Computed values

When a neutral As vacancy in calcium copper arsenide (CaCuAs) (P-6m2) (supercell size: 24 atoms) is calculated with DFT (PBEsol), the density of states N(E) averaged over approximately EF ± 0.4 eV is 0.300 states/eV per atom.
When Pt13Ag3 (Amm2) is calculated with DFT (r2SCAN), the density of states N(E) averaged over approximately EF ± 0.4 eV is 1.146 states/eV per atom.
When vanadium rhodium silicide (V5RhSi2) (P-4m2) is calculated with DFT (PBEsol), the density of states N(E) averaged over approximately EF ± 0.4 eV is 0.673 states/eV per atom.
When substitutional Pb on the Nb site (next to 3 C and 3 N) in CMoN2Nb2 (P3m1) (1 in every 8 substituted) is calculated with r²SCAN+rVV10+SOC, the density of states N(E) averaged over approximately EF ± 0.4 eV is 0.171 states/eV per atom.
When Sb substituting for Si in Zr3GeSi (C2/m) (1 in 6) is calculated with rev-vdW-DF2, the density of states N(E) averaged over approximately EF ± 0.4 eV is 0.708 states/eV per atom.
We ran DFT (PBEsol) on substitutional Cr on the vanadium site in titanium vanadium silicide (TiV2Si6) (C222) (1 in every 8 substituted) and found that its density of states N(E) averaged over approximately EF ± 0.4 eV is 0.397 states/eV per atom.
We ran DFT (r2SCAN) on PdIn (C2/m) and found that its density of states N(E) averaged over approximately EF ± 0.4 eV is 0.353 states/eV per atom.
We ran DFT (r2SCAN) on intermetallic Hf5ZrFe8In2 (C2/m) and found that its density of states N(E) averaged over approximately EF ± 0.4 eV is 0.875 states/eV per atom and its mixing energy relative to Hf3Fe4In and Zr3Fe4In in the R-3m structure is 5.725 meV atom⁻¹.
We ran r²SCAN+SOC on B2 AlPd and found that its density of states N(E) averaged over approximately EF ± 0.4 eV is 0.303 states/eV per atom.
We ran hybrid DFT (HSE06) on a neutral C vacancy (site 1 of 3) in hafnium niobium carbide (Hf4NbC5) (C2/m) (supercell size: 30 atoms) and found that its density of states N(E) averaged over approximately EF ± 0.4 eV is 0.188 states/eV per atom.
When tungsten molybdenum chromium nitride (W3Mo3Cr2N8) (P3m1) is calculated with DFT (r2SCAN), the density of states N(E) averaged over approximately EF ± 0.4 eV is 0.493 states/eV per atom, the Hill-averaged shear modulus GH is 232.1 GPa, the VRH-averaged elastic modulus E is 576.6 GPa, the elastic constant C11 is 661.9 GPa, the elastic constant C12 is 213.9 GPa and the elastic constant C13 is 206.9 GPa.
When neutral antisite Al on the Ru sublattice (next to 8 Al, 1 Ni and 5 Ru) in intermetallic Ru2NiAl2 (I4mm) (supercell size: 25 atoms) is calculated with MGGAC, the density of states N(E) averaged over approximately EF ± 0.4 eV is 0.812 states/eV per atom.
When a neutral Zr vacancy in C2S2Ti3Zr (P3m1) (supercell size: 32 atoms) is calculated with hybrid DFT (HSE06), the density of states N(E) averaged over approximately EF ± 0.4 eV is 0.252 states/eV per atom.
We ran r²SCAN+SOC on Sc6MnGa5 (Immm) and found that its density of states N(E) averaged over approximately EF ± 0.4 eV is 0.369 states/eV per atom.
We ran r²SCAN+SOC on substitutional Ir on the Al site in NiAs-type AlP (with 2.78% iridium) (remark: doubtful) and found that its density of states N(E) averaged over approximately EF ± 0.4 eV is 0.164 states/eV per atom.
We ran hybrid DFT (HSE06) on Bi substituting for Ta in Ta2NbMoSe8 (P-6m2) (16.7% Bi) and found that its density of states N(E) averaged over approximately EF ± 0.4 eV is 0.383 states/eV per atom.
When neutral antisite Ta on the Ti sublattice (site 2 of 3) in titanium tantalum carbide (Ti5TaC5) (P-1) (supercell size: 33 atoms) is calculated with hybrid DFT (HSE06) (remark: doubtful: the average over energy may be far from the value at the Fermi level itself, and can even change the other way), the density of states N(E) averaged over approximately EF ± 0.4 eV is 0.281 states/eV per atom.
When neutral interstitial Ta in Br4Cs2F2Ta (C2/m) (supercell size: 36 atoms) is calculated with r²SCAN+SOC, the density of states N(E) averaged over approximately EF ± 0.4 eV is 0.287 states/eV per atom.
When platinum cobalt oxide (PtCoO2) (R-3m) is calculated with HISS, the density of states N(E) averaged over approximately EF ± 0.4 eV is 0.070 states/eV per atom.
We ran DFT (PBEsol) on substitutional Zn on the Ni site in strontium copper nickel phosphide (SrCuNiP2) (I-4m2) (1 in every 5 substituted) and found that its density of states N(E) averaged over approximately EF ± 0.4 eV is 0.288 states/eV per atom.
We ran DFT (r2SCAN) on Ca4Mg6Zn3In (P1) and found that its density of states N(E) averaged over approximately EF ± 0.4 eV is 0.507 states/eV per atom and its mixing energy relative to Ca2Mg3Zn2 and Ca2Mg3In2 in the C2/m structure is 4.204 meV atom⁻¹.
When substitutional Cr on the Si site in Cr3Si-type Mo3Si (1 in every 8 substituted) is calculated with DFT (PBEsol), the density of states N(E) averaged over approximately EF ± 0.4 eV is 0.573 states/eV per atom, the spin polarization near EF is 5.60 %, the net μ_spin per cell is 2.095 Bohr magnetons and the maximum site-projected spin moment is 1.598 Bohr magnetons.
When Ta4InSnC2 (Amm2) is calculated with r²SCAN+rVV10, the density of states N(E) averaged over approximately EF ± 0.4 eV is 0.433 states/eV per atom.
When a neutral Ni vacancy (11-fold site) in nickel arsenide (Ni5As2) (C2/c) (supercell size: 28 atoms) is calculated with DFT (PBEsol), the density of states N(E) averaged over approximately EF ± 0.4 eV is 0.664 states/eV per atom.